{"compound": "La3Pt6Cu2Au", "space_group": "C2/m", "method": "PBEsol", "mean distance from Au to its 12 nearest neighbours [Å]": 2.967, "mean distance from Cu to its 12 nearest neighbours [Å]": 2.945}
{"compound": "AgAu3Al", "space_group": "Cm", "method": "PBEsol", "mean distance from Au to its 12 nearest neighbours [Å]": 2.870, "mean distance from Ag to its 12 nearest neighbours [Å]": 2.874}
{"compound": "NbAg3Au", "space_group": "Cm", "method": "r²SCAN", "mean distance from Au to its 12 nearest neighbours [Å]": 2.905, "mean distance from Ag to its 12 nearest neighbours [Å]": 2.907}